Calculated properties

Ca$_2$Cu$_6$P$_5$ [#139], geometry optimized at the r²SCAN level by HSE06 => mean Fermi velocity 7.06 ×10⁵ m/s
Y$_2$ReC$_2$ [#62], relaxed using the r2SCAN functional, b the shortest axis and c the longest by PBEsol => mean Fermi velocity 3.31 ×10⁵ m/s